formula	system	functional	remark	Bader atomic charge Q of the attacked selenium centre [e]	AIM charge on the departing selenium atom [e]
As2Se3 (amorphous)	reaction Se-Se + HF → Se-F + H-Se of one molecule with one Se-Se bond, at one 2.35 Å bond picked for a low transition state, for a low product and as typical, with the attacked Se bonded to 1 Se and 1 As, and the leaving Se to 1 Se and 1 As at an angle of 101° to the bond, before the molecule comes	r2SCAN+rVV10	a learned potential made the glass	-0.19	-0.14